HfRuI₂Br₄ (C2/m) by rVV10 (remark: doubtful: the cell and its end members may not have kept one structure) → mixing enthalpy with respect to P-31m HfRuI₆ and P-31m HfRuBr₆ 2.362 meV/atom